Compound & Case & Method & Remark & Principal ¹³⁹La hyperfine value (smallest in size) [MHz] & Principal ¹³⁹La hyperfine value (middle in size) [MHz] & Principal ¹³⁹La hyperfine value (largest in size) [MHz] \\
\hline
A-type La2O3 & pair made of a Hf dopant on a La site and a Hf dopant on a La site (Hf_La–Hf_La), charge +1, spin 1/2, about C1 symmetry, nucleus: La with 7 O at 2.40 to 2.85 Å, 5.08 Å from the atom with the most spin & HSE & this charge is never the stable one; the isotropic part lacks core polarization & -5.91 & -14.3 & -15.6 \\